With r2SCAN meta-GGA, we obtain for 2H-NaTaS₂ a bulk modulus of 87 GPa.
With r2SCAN meta-GGA, we obtain for Sn₁₆HTe₁₆ (I4mm, No. 107) (spin-paired calculation) an energy of formation of -0.22 eV per atom.